Calculated properties

At the PBE0-D3(BJ)/SMD//B3LYP-D4 level, Ga–O bond cleavage in Ga(OH)$_2$(H$_2$O)-OGa(OH)$_2$(H$_2$O) (Ga$_2$O$_3$ cluster model) by HF$_2$⁻ and NH$_4$⁺ in aqueous solution (3 more waters included explicitly, 1 mol dm⁻³ etchant with its components already associated, metal first takes up the new ligand) (remark: this method missed its lab check; includes the metal's uptake of water; the metal may hold too few waters; forms with a further bridge, which can be much lower, were left out) shows a ΔG(INT1) at 25 °C relative to separated reactants (scissile bond intact, incoming non-water ligand coordinated to the metal) of -29.8 kJ mol⁻¹ and a ΔG(separated reactants → TS2) for Ga–F bond formation with transfer of H at 25 °C of -15.6 kJ mol⁻¹. According to ωB97M-V/SMD//B3LYP-D4, the aqueous cleavage of the Si-O bond of Si(OSi(OH)3)(OH)2-OSi(OH)3 (a cluster model of SiO2) by HF2⁻ (explicit solvation by 3 further H2O, 1 mol dm⁻³ etchant, by an associative mechanism) (remark: this method missed its lab check) has a ΔG(INT1, adduct) at 25 °C relative to separated reactants of 14.0 kJ mol⁻¹. According to LC-ωPBE-D3(BJ)/SMD//B3LYP-D4, H$_3$O⁺-assisted cleavage of the Ge–O bond by HF in water for the Ge(OH)-OGeOH cluster model of GeO (explicit solvation by 3 extra waters, 1 molar etchant in preassociated form, associative channel) (remark: this method missed its lab check) has a ΔG(INT1, adduct) at 25 °C relative to separated reactants of -23.0 kJ mol⁻¹, a Gibbs energy of the second transition state relative to the separated reactants (Ge-F forms, Ge-O breaks and H transfer, 25 °C) of 3.2 kJ/mol, a ΔG(separated reactants → adduct Int2) at 25 °C of -29.7 kJ mol⁻¹, a G(INT3, adduct) − G(separated reactants) at 25 °C of -47.0 kJ mol⁻¹, a Gibbs energy of the fourth transition state relative to the separated reactants (Ge-O forms and Ge-O breaks, 25 °C) of -27.8 kJ/mol and a Gibbs free energy of the product complex relative to the separated reactants at 25 °C of -43.1 kJ mol⁻¹.